DFT results

r2SCAN predicts that Ag$_2$GeHgSe$_4$ in I-4 (carriers: holes, per-atom: 0.1) has a SC transition temperature (r2SCAN, hole-doped, 0.1 h⁺/atom) of 1.2 K, an anisotropic T$_c$ at a doping of 0.1 holes per atom (r2SCAN) of 1.3 K, a r2SCAN electron-phonon coupling constant λ at a doping of 0.1 holes per atom of 0.56 and an ω$_{log}$ (r2SCAN, 0.1 holes/atom) of 6.8 meV. r2SCAN predicts that Ga$_4$Sb$_2$SeSn in I-4 (carriers: holes, per-atom: 0.1) has a SC transition temperature (r2SCAN, hole-doped, 0.1 h⁺/atom) of 4.1 K, an anisotropic T$_c$ at a doping of 0.1 holes per atom (r2SCAN) of 4.4 K, a r2SCAN electron-phonon coupling constant λ at a doping of 0.1 holes per atom of 0.73 and an ω$_{log}$ (r2SCAN, 0.1 holes/atom) of 10.2 meV. r2SCAN gives AgGaTe$_3$Zn in C222$_1$ (carriers: holes, per-atom: 0.1) a SC transition temperature (r2SCAN, hole-doped, 0.1 h⁺/atom) of 0.0 K, an anisotropic T$_c$ at a doping of 0.1 holes per atom (r2SCAN) of 0.0 K, a r2SCAN electron-phonon coupling constant λ at a doping of 0.1 holes per atom of 0.33 and an ω$_{log}$ (r2SCAN, 0.1 holes/atom) of 6.9 meV. r2SCAN predicts that ordered Cd$_{0.2}$Zn$_{0.8}$Te$_{0.8}$S$_{0.2}$ in I-4 (carriers: holes, per-atom: 0.1) has a SC transition temperature (r2SCAN, hole-doped, 0.1 h⁺/atom) of 0.3 K, an anisotropic T$_c$ at a doping of 0.1 holes per atom (r2SCAN) of 0.3 K, a r2SCAN electron-phonon coupling constant λ at a doping of 0.1 holes per atom of 0.39 and an ω$_{log}$ (r2SCAN, 0.1 holes/atom) of 9.0 meV. r2SCAN predicts that ordered In$_{0.75}$Al$_{0.25}$P in I-42m (carriers: holes, per-atom: 0.1) has a SC transition temperature (r2SCAN, hole-doped, 0.1 h⁺/atom) of 0.0 K, an anisotropic T$_c$ at a doping of 0.1 holes per atom (r2SCAN) of 0.0 K, a r2SCAN electron-phonon coupling constant λ at a doping of 0.1 holes per atom of 0.30 and an ω$_{log}$ (r2SCAN, 0.1 holes/atom) of 16.6 meV. r2SCAN predicts that CdIn4As4Se in Cm (carriers: holes, per-atom: 0.1) has a SC transition temperature (r2SCAN, hole-doped, 0.1 h⁺/atom) of 0.0 K, an anisotropic T$_c$ at a doping of 0.1 holes per atom (r2SCAN) of 0.0 K, a r2SCAN electron-phonon coupling constant λ at a doping of 0.1 holes per atom of 0.33 and an ω$_{log}$ (r2SCAN, 0.1 holes/atom) of 9.7 meV. r2SCAN gives ordered Cd$_{0.8}$Zn$_{0.2}$Te in R3m (carriers: holes, per-atom: 0.1) a SC transition temperature (r2SCAN, hole-doped, 0.1 h⁺/atom) of 0.0 K, an anisotropic T$_c$ at a doping of 0.1 holes per atom (r2SCAN) of 0.0 K, a r2SCAN electron-phonon coupling constant λ at a doping of 0.1 holes per atom of 0.25 and an ω$_{log}$ (r2SCAN, 0.1 holes/atom) of 6.4 meV.